{"formula": "NbTaKNaO₆", "sg": "R3", "xc": "r2SCAN+rVV10", "me* [mₑ]": 0.60}
{"formula": "C15 Laves phase Pd₂Ba", "xc": "DFT (PBE)", "remark": "without LO-TO splitting", "highest Γ-point phonon frequency [cm-1]": 166}